DFT results

a 6-layer stack of BN in Ab Bc Ca Ab Ca Bc stacking, sites lettered from the bottom, anions in capitals by rev-vdW-DF2 with spin-orbit coupling (remark: not checked against measurements) => share of the valence band maximum on layer 6 from the bottom 0.00 %, conduction band minimum relative to the vacuum above (at M) -1.945 eV, share of the conduction band minimum on layer 1 from the bottom 2 %, share of the conduction band minimum on layer 2 from the bottom 9 %, share of the conduction band minimum on layer 3 from the bottom 21 %, share of the conduction band minimum on layer 4 from the bottom 50 %